Computed values

Crystal  Functional  Remark  E_a for hopping along the fast-diffusion direction [eV]
lone ruthenium atom on copper (111) carrying 25% of a monolayer of iodine  GGA-PBEsol  not checked against measurements; the adatom is metastable, as it's lower once it enters or rearranges the surface; functionals disagree on its spin; the added element's arrangement is assumed  0.216
single Ru adatom on Ru(0001) with 25% of the surface-layer atoms replaced by Al  RPBE  not checked against measurements; functionals disagree on its spin; the added element's arrangement is assumed  0.649